Simulation summary

r2SCAN+D3(BJ) gives a neutral vacant Pd site (site 3 of 4) in Pd9Cu2Bi [P4/mmm] (supercell size: 24 atoms) a N(E) within ~0.4 eV of EF of 0.779 states/eV per atom.
r²SCAN gives In substituting for Ag in Y2CrAgC [P4/mmm] (1 in 6) a lattice parameter a of 5.028 Å, a lattice parameter c of 3.909 Å, an average nearest-neighbor distance at the 22-coordinate dopant site of 3.659 Å and a ΔV_atom/V_atom of 0.739 %.
r²SCAN predicts that neutral Rh on the Ta site (next to 2 Rh and 12 Ta) in Ta5Rh [Cmmm] (supercell size: 36 atoms) has a N(E) within ~0.4 eV of EF of 0.753 states/eV per atom.
N12 predicts that Ba2Pd4SnSb3 [P-4m2] has a N(E) within ~0.4 eV of EF of 0.542 states/eV per atom.
MACE-MPA-0 (machine-learned potential) predicts that LiBeAs [P63mc] has a min. optical phonon freq. at Γ (imag. as negative) of 133.9 cm^-1.
GGA-PBEsol predicts that a (001) slab of Nb3Al2C [P4132] (8.8 Å thick film) has a surface energy of 2.88 J m-2.
BEEF-vdW gives a neutral vacant Pt site (site 1 of 3) in La2Pt4Al3Sn [P-4m2] (30-atom supercell, elemental reference states) an E_form of 2.14 eV.
r²SCAN gives a W atom occupying a Mo lattice site in MoCu2Al6 [P-3m1] (on 1 of 4 sublattice sites) a lattice parameter a of 3.954 Å, a lattice parameter c of 10.93 Å, an average nearest-neighbor distance at the 8-coordinate dopant site of 2.685 Å and a ΔV_atom/V_atom of 0.008 %.
DFT-LDA predicts that a neutral vacant Zr site in Tl2ZrSe3 [P21/m] (supercell size: 24 atoms) has a calculated energy gap between occupied and unoccupied states of 0.000 eV.
r²SCAN gives W substituting for V (site 2 of 3) in Ba2V3O9 [P21] (1 in 6) (remark: doubtful) a substitution energy E_sub of 1.18 eV.
r²SCAN gives a C atom occupying a N lattice site in ordered Ti2Sn0.5Si0.5N [P-6m2] (on 1 of 8 sublattice sites) a substitution energy E_sub of 1.32 eV.
DFT-LDA gives Sr2CaBN3 [P4/mmm] (remark: doubtful) a mean high-frequency relative permittivity of 5.744 and a static refractive index n(0) averaged over directions of 2.397.